clean AlAs(001) with a c(4×4)β surface reconstruction, reaction GaCl(g) → GaCl* (adsorption of a growth species), calculated in a cell of 1.28 square nanometers by r²SCAN+rVV10 (remark: a bond of the slab itself opens) → shortest bond from the adsorbed Ga to the surface's As 2.56 Å, Hirshfeld charge of the adsorbed Ga atom 0.19 e, Hirshfeld charge of the adsorbed Cl atom -0.23 e